DFT results

1. hexagonal Sr3AgAl3Ge2 [P-62m, hexagonal]: r²SCAN Ag 4d orbital occupancy per atom 9.7, normalized first moment of the occupied Ag 4d projected density of states about EF -5.33 eV, Al 3p orbital occupancy per atom 2.4, normalized first moment of the occupied Al 3p projected density of states about EF -2.60 eV, Ge 4s orbital occupancy per atom 1.5, normalized first moment of the occupied Ge 4s projected density of states about EF -8.12 eV
2. trigonal KNaAg2Se2 [P-3m1, trigonal]: r2SCAN+rVV10 K 3p orbital occupancy per atom 6.0, barycentre of the filled part of the K 3p band referenced to the valence band edge Ev -14.11 eV, Ag 4d orbital occupancy per atom 9.8, barycentre of the filled part of the Ag 4d band referenced to the valence band edge Ev -4.09 eV, Se 4p orbital occupancy per atom 5.1, barycentre of the filled part of the Se 4p band referenced to the valence band edge Ev -2.60 eV